Computed values

Crystal & Space group & System & Theory & Remark & Substitutional energy [eV] \\
\hline
cubic BaZrO3 & - & Nb substitutional on Zr, 1 in 8 & PBEsol & - & 2.43 \\
tetragonal HgAl2S4 & I-4 & Ge substitutional on Al (site 2 of 2), 1 in 16 & AM05 & doubtful: it includes the strain energy of another functional's geometry & 2.84 \\
orthorhombic SrLaAuSTe2 & Cmcm & Na substitutional on Sr, 1 in 6 & r²SCAN+D3(BJ)-ATM & doubtful: the cells may differ in a second way, such as a distortion that only some of them made, so their differences needn't come from the stated change & 2.85 \\
L12 TaRh3 & - & Pt substitutional on Ta, 1 in 8 & MACE-MPA-0 (machine-learned potential) & - & 2.84 \\